Simulation summary

Ca2Cr(PO4)2·2H2O in P-1
functional: r2SCAN+U
electron density-of-states effective mass: 8.8 m_e
300 K effective density of conduction-band states N_C: 6.5e+20 per cm³
spacing of the two lowest conduction bands in the spin channel of the CBM: 0.82 eV
energy offset to the CBM of the other spin channel: 0.85 eV
hole effective mass: 12 m_e
valence band DOS mass: 7.4 m_e

Rb2KV2F7 in I4/mmm
functional: r2SCAN+U
electron density-of-states effective mass: 0.57 m_e
300 K effective density of conduction-band states N_C: 1.1e+19 per cm³
spacing of the two lowest conduction bands in the spin channel of the CBM: 1.16 eV
valence band DOS mass: 46 m_e
300 K effective density of valence-band states N_V: 7.9e+21 per cm³
splitting between the top valence band and the next same-spin band: 0.00 eV

ilmenite-type TlSbO3 in R-3
functional: r2SCAN+rVV10
electron density-of-states effective mass: 4.2 m_e
300 K effective density of conduction-band states N_C: 2.1e+20 per cm³
CB1–CB2 separation: 1.48 eV
hole effective mass: 0.87 m_e
valence band DOS mass: 0.86 m_e
300 K effective density of valence-band states N_V: 2e+19 per cm³

Fr2NaAmCl6 in Fm-3m
functional: r2SCAN+rVV10
electron density-of-states effective mass: 3.8 m_e
300 K effective density of conduction-band states N_C: 1.8e+20 per cm³
spacing of the two lowest conduction bands in the spin channel of the CBM: 3.54 eV
energy offset to the CBM of the other spin channel: 2.57 eV
hole effective mass: 13 m_e
valence band DOS mass: 12 m_e

Cs2Ag2TiTe4 in C222
functional: r2SCAN+rVV10
electron density-of-states effective mass: 0.85 m_e
300 K effective density of conduction-band states N_C: 2e+19 per cm³
CB1–CB2 separation: 0.32 eV
hole effective mass: 0.74 m_e
valence band DOS mass: 1.1 m_e
300 K effective density of valence-band states N_V: 2.7e+19 per cm³

Cs2TlYBr6 in P21/c
functional: r2SCAN+rVV10
electron density-of-states effective mass: 1.1 m_e
300 K effective density of conduction-band states N_C: 2.9e+19 per cm³
CB1–CB2 separation: 0.00 eV
hole effective mass: 1.4 m_e
valence band DOS mass: 2.2 m_e
300 K effective density of valence-band states N_V: 7.9e+19 per cm³

potassium astatide in Fm-3m
functional: r2SCAN+rVV10
electron density-of-states effective mass: 0.27 m_e
300 K effective density of conduction-band states N_C: 3.5e+18 per cm³
CB1–CB2 separation: 2.86 eV
hole effective mass: 2.0 m_e
valence band DOS mass: 3.6 m_e
300 K effective density of valence-band states N_V: 1.7e+20 per cm³

Ba2SrSnSe4 in P2/m
functional: r2SCAN+rVV10
electron density-of-states effective mass: 0.86 m_e
300 K effective density of conduction-band states N_C: 2e+19 per cm³
CB1–CB2 separation: 0.04 eV
hole effective mass: 0.83 m_e
valence band DOS mass: 1.4 m_e
300 K effective density of valence-band states N_V: 4.4e+19 per cm³

LiTlMgF6 in P42nm
functional: r²SCAN
electron density-of-states effective mass: 0.74 m_e
300 K effective density of conduction-band states N_C: 1.6e+19 per cm³
CB1–CB2 separation: 0.74 eV
hole effective mass: 2.8 m_e
valence band DOS mass: 12 m_e
300 K effective density of valence-band states N_V: 1.1e+21 per cm³

Ba4HfN4 in P-1
functional: r²SCAN
electron density-of-states effective mass: 1.3 m_e
300 K effective density of conduction-band states N_C: 3.9e+19 per cm³
CB1–CB2 separation: 0.32 eV
hole effective mass: 1.3 m_e
valence band DOS mass: 1.4 m_e
300 K effective density of valence-band states N_V: 4.2e+19 per cm³

C3H10Cl2N2 in P21/c
functional: r2SCAN+rVV10
electron density-of-states effective mass: 6.6 m_e
300 K effective density of conduction-band states N_C: 4.2e+20 per cm³
CB1–CB2 separation: 0.00 eV
hole effective mass: 8.6 m_e
valence band DOS mass: 6.4 m_e
300 K effective density of valence-band states N_V: 4.1e+20 per cm³

LiAgO2 in P42/mmc
functional: r²SCAN
electron density-of-states effective mass: 1.7 m_e
300 K effective density of conduction-band states N_C: 5.4e+19 per cm³
CB1–CB2 separation: 0.74 eV
hole effective mass: 2.5 m_e
valence band DOS mass: 5.9 m_e
300 K effective density of valence-band states N_V: 3.6e+20 per cm³

Na4CP2O7·2H2O in P-4
functional: r2SCAN+rVV10
electron density-of-states effective mass: 18 m_e
300 K effective density of conduction-band states N_C: 1.9e+21 per cm³
CB1–CB2 separation: 0.00 eV
hole effective mass: 13 m_e
valence band DOS mass: 17 m_e
300 K effective density of valence-band states N_V: 1.8e+21 per cm³

2H delafossite copper indium oxide
functional: r²SCAN
electron density-of-states effective mass: 0.51 m_e
300 K effective density of conduction-band states N_C: 9.1e+18 per cm³
CB1–CB2 separation: 0.72 eV
hole effective mass: 3.0 m_e
valence band DOS mass: 11 m_e
300 K effective density of valence-band states N_V: 8.8e+20 per cm³

Cs3Hf2P5S18 in Cc
functional: r2SCAN+rVV10
electron density-of-states effective mass: 5.1 m_e
300 K effective density of conduction-band states N_C: 2.9e+20 per cm³
CB1–CB2 separation: 0.00 eV
hole effective mass: 9.3 m_e
valence band DOS mass: 6.1 m_e
300 K effective density of valence-band states N_V: 3.8e+20 per cm³

C8H12Cl6N6O2Sn in P-1
functional: r2SCAN+rVV10
electron density-of-states effective mass: 4.6 m_e
300 K effective density of conduction-band states N_C: 2.5e+20 per cm³
CB1–CB2 separation: 0.39 eV
hole effective mass: 6.6 m_e
valence band DOS mass: 7.2 m_e
300 K effective density of valence-band states N_V: 4.9e+20 per cm³

Fr2AgAlF6 in Fm-3m
functional: r²SCAN
electron density-of-states effective mass: 0.51 m_e
300 K effective density of conduction-band states N_C: 9.2e+18 per cm³
CB1–CB2 separation: 3.81 eV
hole effective mass: 13 m_e
valence band DOS mass: 29 m_e
300 K effective density of valence-band states N_V: 3.9e+21 per cm³

SrGa2P2 in R-3m
functional: r²SCAN
electron density-of-states effective mass: 1.3 m_e
300 K effective density of conduction-band states N_C: 3.8e+19 per cm³
CB1–CB2 separation: 0.73 eV
hole effective mass: 0.17 m_e
valence band DOS mass: 0.20 m_e
300 K effective density of valence-band states N_V: 2.3e+18 per cm³

Cs2Mg3Br8 in C2/m
functional: r2SCAN+rVV10
electron density-of-states effective mass: 0.39 m_e
300 K effective density of conduction-band states N_C: 6.2e+18 per cm³
CB1–CB2 separation: 1.41 eV
hole effective mass: 3.2 m_e
valence band DOS mass: 5.4 m_e
300 K effective density of valence-band states N_V: 3.2e+20 per cm³

Tl3CeDy2S6 in C2/m
functional: r2SCAN+rVV10
electron density-of-states effective mass: 5.8 m_e
300 K effective density of conduction-band states N_C: 3.5e+20 per cm³
spacing of the two lowest conduction bands in the spin channel of the CBM: 0.00 eV
valence band DOS mass: 22 m_e
300 K effective density of valence-band states N_V: 2.5e+21 per cm³
splitting between the top valence band and the next same-spin band: 0.92 eV

hexagonal dirubidium hexafluoromanganate
functional: r2SCAN+U
electron density-of-states effective mass: 17 m_e
300 K effective density of conduction-band states N_C: 1.8e+21 per cm³
spacing of the two lowest conduction bands in the spin channel of the CBM: 0.00 eV
energy offset to the CBM of the other spin channel: 0.66 eV
hole effective mass: 44 m_e
valence band DOS mass: 33 m_e

CaPaO2N in I4/mcm
functional: r²SCAN
electron density-of-states effective mass: 4.9 m_e
300 K effective density of conduction-band states N_C: 2.7e+20 per cm³
CB1–CB2 separation: 0.17 eV
hole effective mass: 0.98 m_e
valence band DOS mass: 1.8 m_e
300 K effective density of valence-band states N_V: 6.3e+19 per cm³

C4H11NO6P2 in P-1
functional: r2SCAN+rVV10
electron density-of-states effective mass: 0.92 m_e
300 K effective density of conduction-band states N_C: 2.2e+19 per cm³
CB1–CB2 separation: 0.69 eV
hole effective mass: 3.5 m_e
valence band DOS mass: 3.5 m_e
300 K effective density of valence-band states N_V: 1.6e+20 per cm³

HfZr3O8 in P1
functional: r²SCAN
electron density-of-states effective mass: 5.2 m_e
300 K effective density of conduction-band states N_C: 3e+20 per cm³
CB1–CB2 separation: 0.07 eV
hole effective mass: 2.2 m_e
valence band DOS mass: 2.7 m_e
300 K effective density of valence-band states N_V: 1.1e+20 per cm³

LaCeH2Br4 in P-6m2
functional: r2SCAN+rVV10
electron density-of-states effective mass: 28 m_e
300 K effective density of conduction-band states N_C: 3.7e+21 per cm³
spacing of the two lowest conduction bands in the spin channel of the CBM: 0.00 eV
valence band DOS mass: 18 m_e
300 K effective density of valence-band states N_V: 1.9e+21 per cm³
splitting between the top valence band and the next same-spin band: 0.00 eV

Cs2PbGeBr6 in Fm-3m
functional: r2SCAN+rVV10
electron density-of-states effective mass: 0.80 m_e
300 K effective density of conduction-band states N_C: 1.8e+19 per cm³
CB1–CB2 separation: 0.00 eV
hole effective mass: 0.12 m_e
valence band DOS mass: 0.11 m_e
300 K effective density of valence-band states N_V: 9.3e+17 per cm³

FrCr(CO3)2 in R-3
functional: r2SCAN+U
electron density-of-states effective mass: 6.6 m_e
300 K effective density of conduction-band states N_C: 4.3e+20 per cm³
spacing of the two lowest conduction bands in the spin channel of the CBM: 0.37 eV
energy offset to the CBM of the other spin channel: 0.70 eV
hole effective mass: 6.1 m_e
valence band DOS mass: 12 m_e

Al2(HPO3)3·4H2O in P21
functional: r²SCAN
electron density-of-states effective mass: 2.5 m_e
300 K effective density of conduction-band states N_C: 9.9e+19 per cm³
CB1–CB2 separation: 0.51 eV
hole effective mass: 17 m_e
valence band DOS mass: 13 m_e
300 K effective density of valence-band states N_V: 1.2e+21 per cm³

RaSr2CoO5 in I4/mcm
functional: r2SCAN+U
electron density-of-states effective mass: 7.0 m_e
300 K effective density of conduction-band states N_C: 4.7e+20 per cm³
spacing of the two lowest conduction bands in the spin channel of the CBM: 0.00 eV
hole effective mass: 1.1 m_e
valence band DOS mass: 5.0 m_e
300 K effective density of valence-band states N_V: 2.8e+20 per cm³

TiMnCoSi in F-43m
functional: r²SCAN
electron density-of-states effective mass: 4.9 m_e
300 K effective density of conduction-band states N_C: 2.8e+20 per cm³
CB1–CB2 separation: 0.00 eV
hole effective mass: 0.73 m_e
valence band DOS mass: 1.4 m_e
300 K effective density of valence-band states N_V: 4.1e+19 per cm³

CoInF6 in P-1
functional: r2SCAN+U
electron density-of-states effective mass: 24 m_e
300 K effective density of conduction-band states N_C: 2.9e+21 per cm³
spacing of the two lowest conduction bands in the spin channel of the CBM: 0.15 eV
hole effective mass: 3.8 m_e
valence band DOS mass: 3.7 m_e
300 K effective density of valence-band states N_V: 1.8e+20 per cm³

YAgF4 in I41md
functional: r²SCAN
electron density-of-states effective mass: 0.64 m_e
300 K effective density of conduction-band states N_C: 1.3e+19 per cm³
CB1–CB2 separation: 2.69 eV
hole effective mass: 14 m_e
valence band DOS mass: 16 m_e
300 K effective density of valence-band states N_V: 1.6e+21 per cm³